| Formula | Space group | Method | Calculated band gap E_g [eV] |
|---|---|---|---|
| triclinic Na₃Ni₁₁Co₃O₂₈ | P1, triclinic | r²SCAN+rVV10 | 0.9 |
| tetragonal lithium calcium silicate | I-42m, tetragonal | DD-r²SCANH | 9.3 |
| KNaSe2 | P63/mmc | DFT-HSE06 | 1.6 |
| orthorhombic K₂AgBi | Cmcm, orthorhombic | HSE06 with spin-orbit coupling | 1.1 |
| triclinic ordered Te₄I₀.₅Br₀.₅ | P1, triclinic | DFT-HSE06 | 0.9 |
| monoclinic Zr₂TeBr₆ | C2/m, monoclinic | r²SCAN+rVV10 | 1.3 |
| cubic copper thiophosphate | P-43m, cubic | r²SCANh | 1.7 |
| rhombohedral GdBrCl | R3m, rhombohedral | r²SCAN+rVV10 | 0.6 |